At the r²SCAN level, a Li atom occupying a Zr lattice site in monoclinic zirconium dioxide (P2$_{1}$/c) (charge -1, C1 symmetry, local vibrational mode: the only one, mainly a stretch of O-O) (remark: its lab check passed, but had no case like this) shows a ν$_{harm}$(¹⁸O) − ν$_{harm}$(¹⁶O) for isotopic substitution of the defect O of -25.1 cm⁻¹ and a Δω$_{harm}$ (¹⁶O → ¹⁸O, one O at 1.48 Å from the defect O) of -23.6 cm⁻¹.
According to harmonic transition-state theory on RPBE//rev-vdW-DF2, the reaction MoCl4* → MoCl3* + Cl* on Mo(321) precovered with 7.2 CH3 per nm² (1.11 nm² cell) (remark: the saddle has no imaginary mode on a rigid slab; the layer rearranges into a higher form than its reference, and a lower one may exist; the search may have missed a lower arrangement of the layer; may be too fast, as any rise to the separated fragments isn't counted) has a base-10 logarithm of the reaction probability per incident gas molecule at 300 °C, if not blocked by the layer of -9.0.
According to HSE06, N on O's site next to Si on Al's site in theta-Al2O3 (C2/m) (charge +1, spin 1/2, on the Al site with 4 O at a mean 1.77 Å and the O site with 3 Al at a mean 1.79 Å, about C1 symmetry, nucleus: O with 1 Si at 1.64 Å and 2 Al at 1.97 to 1.98 Å, 2.69 Å from the atom with the most spin) has a ¹⁷O principal hyperfine coupling constant (smallest in magnitude) of 0.87 MHz, an intermediate-magnitude principal value of the ¹⁷O hyperfine tensor of 0.95 MHz, a ¹⁷O HFC principal value A$_{ii}$ (greatest in magnitude) of -11.0 MHz and a core spin-polarisation contribution to A$_{iso}$(¹⁷O) of 2.98 MHz.
At the LAK on r2SCAN geometries level, an O atom (bonded to 1 In and 3 Zn; 3.10 Å from the defect) at an O vacancy holding one H (charge -1; as H on metal; the missing O was bonded to 2 In and 2 Zn; nearest metals Zn at 1.9 Å, In at 2.1 Å, Zn at 2.4 Å, In at 2.5 Å and Zn at 2.9 Å) in indium zinc oxide (amorphous, 1 In per 2 Zn) (remark: such values missed their lab check; a learned potential made the glass; it may ionize in a larger cell; metals trap two of the electrons, and in HSE06 such forms are almost never as stable as charge +1; includes a lasting rearrangement of the glass) shows a C_Q(¹⁷O) of 3.29 MHz.